SevenNet-l3i5 (machine-learned potential) run on K2ZrTaO6 (Fm-3m) finished: heat of formation = -2.55 eV atom⁻¹
DFT-r2SCAN run on Nb2AuC (R-3m) finished: heat of formation = -0.50 eV atom⁻¹
DFT-PBEsol run on TiTaNbMo3 (Cmm2) finished: heat of formation = -0.08 eV atom⁻¹
DFT (LDA) run on vacancy-ordered double perovskite Cs2RuBr6 (remark: doubtful: it includes the strain energy of another functional's geometry) finished: heat of formation = -1.30 eV atom⁻¹
DFT-r2SCAN run on copper(I) tetrabromoaluminate (CuAlBr4) (I-4) finished: heat of formation = -1.12 eV atom⁻¹
DFT-PBEsol run on Ba2SnMnO6 (Fm-3m) (remark: not the ground state) finished: heat of formation = -2.28 eV atom⁻¹
PBEsol+D3 run on Zn2OCl2 (P-3m1) finished: heat of formation = -1.17 eV atom⁻¹
MACE-MPA-0 (machine-learned potential) run on Cd2Cu (P4/mmm) finished: heat of formation = 0.05 eV atom⁻¹
SevenNet-0 (machine-learned potential) run on CoSnSi (P21/m) finished: heat of formation = -0.30 eV atom⁻¹
WC run on LaAgIn2 (R3m) finished: heat of formation = -0.34 eV atom⁻¹
PBEsol+D3 run on MgZnS2 (I-42d) finished: heat of formation = -1.25 eV atom⁻¹
DFT-r2SCAN run on CdPbPAs (R3m) finished: heat of formation = -0.02 eV atom⁻¹
SevenNet-0 (machine-learned potential) run on BeZnGeSiAs4 (I-4) finished: heat of formation = -0.19 eV atom⁻¹
SevenNet-0 (machine-learned potential) run on Ba5PbSr2Ta4O18 (P-6) finished: heat of formation = -2.91 eV atom⁻¹
r2SCAN+D3(BJ)-ATM run on Y3Bi5O4 (C2) finished: heat of formation = -1.63 eV atom⁻¹
DFT-HSE06 run on Nb2CrMo3 (R-3m) finished: heat of formation = 0.25 eV atom⁻¹
DFT-r2SCAN run on HfTi2Hg3 (P4/mmm) finished: heat of formation = -0.03 eV atom⁻¹
MACE-MPA-0 (machine-learned potential) run on ScSbSe (P4/nmm) finished: heat of formation = -1.12 eV atom⁻¹
DFT-PBEsol run on WTiGe2 (P-6m2) finished: heat of formation = -0.19 eV atom⁻¹
DFT-HSE06 run on Ag2PbZrS2Se2 (C2) (remark: doubtful: it relaxed to a cell whose proportions differ from the given one's by over 8%) finished: heat of formation = -0.71 eV atom⁻¹
RPA@r2SCAN run on Sr2AsCl (R-3m) finished: heat of formation = -1.90 eV atom⁻¹
DFT-HSE06 run on Al4PN2Sb (Pm) finished: heat of formation = -0.66 eV atom⁻¹
mBEEF run on Rb2PdCd2Cl8 (C2/m) finished: heat of formation = -1.47 eV atom⁻¹
DFT-HSE06 run on Au2AgAl (P4/mmm) finished: heat of formation = -0.25 eV atom⁻¹
DFT-PBEsol run on Pb3ZnSn2Te6 (Amm2) finished: heat of formation = -0.27 eV atom⁻¹
DFT-PBEsol run on Zr3CuAl3Si2 (P-62m) finished: heat of formation = -0.68 eV atom⁻¹
rVV10 run on Re2MoS4Se2 (P-6m2) finished: heat of formation = -0.42 eV atom⁻¹
MS0 run on HfAuZn (P-6m2) finished: heat of formation = -0.52 eV atom⁻¹
PET-OMat-S (machine-learned potential) run on BaSrSbI (R3m) finished: heat of formation = -1.41 eV atom⁻¹
MACE-MPA-0 (machine-learned potential) run on paramelaconite (Cu4O3) finished: heat of formation = -0.61 eV atom⁻¹
AM05 run on WPtCu (P4/nmm) finished: heat of formation = -0.16 eV atom⁻¹
GAM run on Li6ZrSn (Amm2) finished: heat of formation = 0.13 eV atom⁻¹